Calculated properties

1. H-terminated Si(100)-(2×1) (one H per dimer atom), one impact of a neutral 25 eV H atom, normal incidence, impact parameter 1.92 Å to Si (1.2 Å below the top) and 0.14 Å to another Si (2.5 Å below the top), slab at 0 K, depths below the host's highest atom, negative above it: r2SCAN molecular dynamics (remark: the pseudopotentials make the closest collision's repulsion too low; one trajectory, not a mean) E_kin,slab(t = 0.1 fs) 0.00 eV, E_kin,slab(t = 1 fs) 0.00 eV, E_kin,slab(t = 1.9 fs) 0.00 eV, E_kin,slab(t = 2.9 fs) 0.00 eV, E_kin,slab(t = 3.8 fs) 0.00 eV, E_kin,slab(t = 4.7 fs) 0.00 eV
2. α-Al2O3(0001) covered by 15.3 bridging OH groups per nm², one impact of a neutral 25 eV Ar atom, incident normal to the surface, aimed at a point 0.1 Å from the highest Al atom, on a line 1.63 Å from H 0.8 Å above the top and 1.67 Å from H 0.8 Å above the top, slab at 0 K, depths below the host's highest atom, with negative values above it: r2SCAN molecular dynamics (remark: the total energy wasn't well conserved; one trajectory, not a mean) E_kin,slab(t = 181.5 fs) 7.07 eV